Simulation summary

The ligand transfer O* + NbCl5 → O-NbCl4* + Cl*, which hands Cl to a top Mg atom (originally bonded to 5 O) on clean (100) surface of MgO (1.41 nm² surface cell) was studied in rev-vdW-DF2//r2SCAN+rVV10 (remark: not checked against measurements; a higher saddle may lie on the way; the ligand ends on another atom; the saddle may be that of another motion), where its activation barrier relative to the adsorbed state equals 1.39 eV, its transition-state energy vs. reactants at infinite separation equals -0.90 eV and its reverse activation energy equals 0.17 eV. Within ωB97M-V//r2SCAN+rVV10, the reaction O-H* + InMe3 → O-InMe2* + CH4 (first ligand exchange) on hydroxylated bixbyite Y2O3(111), OH_br density = 3.1 nm⁻² (br = bridging) (1.94 nm² surface cell) (remark: r2SCAN+rVV10 missed its lab check on barriers) is found to have an activation barrier relative to the adsorbed state of 1.52 eV, a saddle-point energy relative to the separated reactants of -0.45 eV and a reverse barrier from the adsorbed products of 1.38 eV. The reaction O-SnMe3* + H2O → O-SnMe2(OH)* + CH4 (co-reactant's ligand exchange; following O-H* + SnMe4 → O-SnMe3* + CH4; the grafted Sn is bonded to one O of the surface) on α-cristobalite SiO2(101) with 4.9 single silanols per nm² (1.63 nm² cell) was studied in rev-vdW-DF2//r2SCAN+rVV10 (remark: r2SCAN+rVV10 missed its lab check on barriers), where its energy barrier relative to the adsorbed reactants equals 1.53 eV, its relative energy of the TS (separated reactants = 0) equals 0.82 eV and its reverse barrier from the adsorbed products equals 1.75 eV. Within RPBE//r2SCAN+rVV10, the etch step (*Ge)(*GeH)2Ge(CH3) + HF(g) → (*Ge)(*GeH)GeF(CH3) + *GeH2 (HF breaking the Ge-Ge chain bond) on Ge(110) with a single hydrogen atom chemisorbed on each first-layer germanium atom (1.36 nm² surface cell) (remark: r2SCAN+rVV10 missed its lab check on barriers) is found to have an activation barrier relative to the adsorbed reactants of 2.35 eV, a relative TS energy (separated reactants = 0) of 2.31 eV and a reverse activation energy of 1.05 eV. The reaction O-H* + Fe(iPr-amd)2 → O-Fe(iPr-amd)* + HiPr-amd (first ligand exchange; iPr-amd = N,N'-diisopropylacetamidinato) on hydroxylated monoclinic HfO2(-111) with 2.3 terminal and 2.3 bridging OH/nm² (1.31 nm² surface cell) was studied in HSE06-D3(BJ)//r2SCAN+rVV10 (remark: r2SCAN+rVV10 missed its lab check on barriers; crowded by its periodic images), where its activation barrier relative to the adsorbed state equals 0.53 eV, its saddle-point energy relative to the separated reactants equals -1.68 eV and its reverse barrier from the adsorbed products equals 0.89 eV. Within r2SCAN+rVV10, the etch step (*C)3CH + H(g) → (*C)2CH2 + *C• (H• breaking the C-C back bond) on 1 ML H on diamond(111), i.e. one H atom per top-layer C atom (0.88 nm² surface cell) (remark: this method missed its lab check on barriers; a lower path may exist; semilocal DFT tends to lower or remove radicals' barriers) is found to have an activation barrier relative to the adsorbed reactants of 2.17 eV, a relative TS energy (separated reactants = 0) of 2.05 eV, a reverse activation energy of 0.56 eV and an overall activation energy (maximum energy increase from any state to any subsequent state) of 2.17 eV. The reaction BCl* → B* + Cl* (decomposition of an adsorbed fragment; the group's Cl moves to a surface Ge atom that is two bonds from its site) bridging the two atoms of one dimer (Ge and Ge) on clean Si(001)-2×1 apart from a top layer of Ge (2.36 nm² supercell) was studied in r2SCAN+rVV10 (remark: this method missed its lab check on barriers; a state with two lone dangling bonds may have a lower, spin-polarized form; the reference surface isn't in its lowest form), where its E_a equals 1.42 eV and its reverse activation energy equals 0.49 eV. Within HSE06-D3(BJ)//r2SCAN+rVV10, the ligand transfer Cl* + Zn(C2H5)2 → C2H5* + ZnCl(C2H5), which hands C2H5 to a top Mg atom (originally bonded to 5 Cl) on MgCl2 (10-14) surface (1.56 nm² surface cell) (remark: r2SCAN+rVV10 missed its lab check on barriers; a lower path may exist; the saddle may be that of another motion) is found to have an activation barrier relative to the adsorbed state of 1.60 eV, a transition-state energy vs. reactants at infinite separation of 0.86 eV and a reverse barrier from the adsorbed products of 0.43 eV.